1. LaAu2Zn3(21-31) slab in P6/mmm: r2SCAN meta-GGA γ_surf 1.08 J/m²
2. SrAlSi(10-11) slab in P-6m2: r2SCAN meta-GGA γ_surf 0.74 J/m²
3. Pb3GeO8(011) slab in Immm: r2SCAN meta-GGA γ_surf 0.88 J/m²
4. YSc4O(100) slab in Cmcm: r2SCAN meta-GGA γ_surf 1.05 J/m²
5. SrPtSi(11-22) slab in P-6m2: r2SCAN meta-GGA γ_surf 0.94 J/m²
6. indium sesquiselenide (In2Se3) in Cc, (100) surface plane: r2SCAN+rVV10 (remark: may be polar) γ_surf 0.59 J/m²
7. LuAuO2(20-21) slab in P63/mmc: r2SCAN meta-GGA (remark: may be polar) γ_surf 1.10 J/m²
8. edgarbaileyite (Hg6Si2O7), (010) surface plane: r2SCAN meta-GGA γ_surf 0.41 J/m²
9. Zn3MnS4(110) slab in I-42m: r2SCAN+rVV10 γ_surf 0.71 J/m²
10. Ba4NdIr3O12 in C2/m, (110) surface: r2SCAN meta-GGA γ_surf 0.99 J/m²
11. zinc titanium nitride (ZnTiN2) in P3m1, (11-20) surface plane: r2SCAN meta-GGA γ_surf 1.53 J/m²
12. Gd3InO6(21-31) slab in R-3: r2SCAN meta-GGA γ_surf 1.25 J/m²
13. LaAg8Al4(100) slab in I4/mmm: r2SCAN meta-GGA γ_surf 1.09 J/m²
14. Na2Lu2B2TeO10(100) slab in P21/c: r2SCAN meta-GGA γ_surf 0.93 J/m²
15. K2Pd3S4(001) slab in Fddd: r2SCAN+rVV10 γ_surf 0.22 J/m²
16. TaCuAl(211) slab in Amm2: r2SCAN meta-GGA γ_surf 2.49 J/m²
17. CaGaGeH(11-20) slab in P3m1: r2SCAN+rVV10 γ_surf 1.03 J/m²
18. Mg2CdZnS4(103) slab in I-42m: r2SCAN+rVV10 γ_surf 0.86 J/m²
19. SrZnBi2(112) slab in I4/mmm: r2SCAN meta-GGA γ_surf 0.55 J/m²
20. CdSiBi2(213) slab in I-42d: r2SCAN+rVV10 γ_surf 0.49 J/m²
21. Nb5Te4(100) slab in I4/m: r2SCAN meta-GGA γ_surf 0.42 J/m²
22. Hf2CuSi4(111) slab in Cmcm: r2SCAN+rVV10 γ_surf 2.14 J/m²
23. Cd2Zn2TeSe3 in C2, (210) surface: r2SCAN+rVV10 γ_surf 0.47 J/m²
24. Mg3NiO4 in Pm-3m, (100) surface: r2SCAN meta-GGA γ_surf 1.12 J/m²
25. Y2FeCrO6(010) slab in P21/c: r2SCAN meta-GGA γ_surf 1.60 J/m²
26. TeSO4(11-1) slab in Cc: r2SCAN+rVV10 γ_surf 0.53 J/m²
27. ZrFeSi(101) slab in Pnma: r2SCAN meta-GGA γ_surf 2.25 J/m²
28. CaLaGa3OS6(011) slab in P21: r2SCAN+rVV10 γ_surf 0.81 J/m²
29. Sc8RuAg2 in C2/m, (51-1) surface: r2SCAN meta-GGA γ_surf 1.24 J/m²
30. Nb4CoSi(111) slab in P4/mcc, spin polarisation off: r2SCAN meta-GGA γ_surf 2.69 J/m²
31. zinc-blende gallium bismide(311) slab: r2SCAN+rVV10 γ_surf 0.74 J/m²
32. Ti3W2O12(001) slab in Pbcn: r2SCAN meta-GGA γ_surf 0.52 J/m²